With DFT-r2SCAN, we obtain for delta-TiU2 an energy of formation of -0.10 eV/atom.